Q: What does r2SCAN+SOC give for Hf2AlSi2 (Immm) (-0.8% biaxial strain in the (010) plane)?
A: The cell volume per atom is 16.4 Å^3/atom.

Q: What does r2SCAN give for La2TlO4F (C2/m)?
A: The cell volume per atom is 14.8 Å^3/atom.